Simulation summary

Calculations on the band of the scissor of SiH2 bonded to Cl and Ge (one mode per cell) at the reacting site after the step SiH2Cl2(g) → SiH2Cl* + Cl* (at two bonded surface atoms (bare Ge and bare Ge)) on otherwise H-covered Si(110) (1.3 nm² cell) with PBEsol (remark: the product may have lower forms) yield a harmonic vibrational frequency of 865 1/cm. Calculations on the band of the skeletal bend at C bonded to Mo and O (mixed with the skeletal bend at Mo bonded to five C and O; the 3rd highest in wavenumber of 4 such; one mode per cell) at the reacting site after the step Mo(CO)6 → Mo(CO)5* + CO on low-cristobalite SiO2(101) (single-silanol coverage: 4.9 nm⁻²) (computational cell 1.6 nm² in area) with PBEsol (remark: such values missed their lab check in r2SCAN+rVV10; the product may have lower forms) yield a harmonic vibrational frequency of 465 1/cm.